{"compound": "ZnLi4N3H3", "space_group": "Imm2", "method": "r2SCAN shifted to the HSE06 gap", "energy at which direct absorption first reaches 1 per micrometre [eV]": 3.52, "theoretical absorption onset energy minus bandgap [eV]": 0.03, "energy at which direct absorption first reaches 10 per micrometre [eV]": 4.87, "direct contribution to the absorption coefficient at 589 nm [per μm]": 0.00, "limiting efficiency of a 0.5-micrometre-thick solar cell based on the direct absorption spectrum [%]": 1.1}
{"compound": "C7H10N2O2", "space_group": "P-1", "method": "r2SCAN+rVV10 shifted to the HSE06 gap", "energy at which direct absorption first reaches 1 per micrometre [eV]": 4.53, "theoretical absorption onset energy minus bandgap [eV]": 0.05, "energy at which direct absorption first reaches 10 per micrometre [eV]": 4.57, "direct contribution to the absorption coefficient at 589 nm [per μm]": 0.00, "limiting efficiency of a 0.5-micrometre-thick solar cell based on the direct absorption spectrum [%]": 0.0}
{"compound": "Pu2KCl7", "space_group": "Cmmm", "method": "r2SCAN+rVV10 shifted to the HSE06 gap", "energy at which direct absorption first reaches 1 per micrometre [eV]": 3.63, "theoretical absorption onset energy minus bandgap [eV]": 0.15, "energy at which direct absorption first reaches 10 per micrometre [eV]": 5.62, "direct contribution to the absorption coefficient at 589 nm [per μm]": 0.00, "limiting efficiency of a 0.5-micrometre-thick solar cell based on the direct absorption spectrum [%]": 0.6}
{"compound": "Cr3Tl2LiF12", "space_group": "C2", "method": "r2SCAN+U shifted to the HSE06 gap", "energy at which direct absorption first reaches 1 per micrometre [eV]": 5.61, "theoretical absorption onset energy minus bandgap [eV]": 0.67, "energy at which direct absorption first reaches 10 per micrometre [eV]": 7.19, "direct contribution to the absorption coefficient at 589 nm [per μm]": 0.00, "limiting efficiency of a 0.5-micrometre-thick solar cell based on the direct absorption spectrum [%]": 0.0}